Simulation summary

HSE06 on r2SCAN geometries gives SiGe (space group F-43m) doped with Be to 1.5×10²¹ cm⁻³ (6.25% substitution of Ge) (ordered alloy, periodic dopants in charge state q = 0, undoped lattice parameters from r2SCAN, w/o SOC) (remark: not checked against measurements; the Fermi level is uncertain) a Fermi level below the valence band edge of 0.710 eV and a Fermi level below the conduction band edge of 1.627 eV. HSE06 on r2SCAN geometries predicts that Si3Ge (P-4m2) with a substitutional B concentration of 3.8×10²⁰/cm³ (1.04% of Si lattice sites) (ordered alloy, neutral dopant array, 4 Si nearest neighbours, unrelaxed cell (undoped r2SCAN lattice), site symmetry -42m, SOC off) (remark: not checked against measurements; another form is close in energy, and other methods may prefer it) has a Fermi level below the valence band edge (undoped host with as many holes in jellium) of 0.186 eV.